| Crystal | Symmetry | Theory | Shear modulus μ [GPa] | Young's modulus [GPa] |
|---|---|---|---|---|
| MgNi4As2 | P42/mnm | r²SCAN | 43 | 119 |
| CaAg2SiSe4 | I222 | r²SCAN+rVV10 | 12 | 34 |
| Ca4Au3Sb | I4/mmm | r²SCAN+rVV10 | 27 | 70 |
| Mg2PdIn | F-43m | r²SCAN | 20 | 56 |
| orthorhombic MnFeP | Pnma | r²SCAN | 109 | 273 |
| Tb2Co2Ge | Cmmm | r²SCAN | 36 | 95 |
| ordered Mg0.25Hg0.75S | I-42m | r²SCAN | 16 | 44 |
| TiW | Cmmm | r²SCAN | 55 | 151 |
| Ca2BiVO6 | Cmc21 | r²SCAN+U | 32 | 82 |
| Ba3MoO6 | P21/c | r²SCAN | 31 | 84 |
| LuOs2Si2 | I4/mmm | r²SCAN | 87 | 226 |
| Sb2OSeS | C2/m | r²SCAN+rVV10 | 20 | 49 |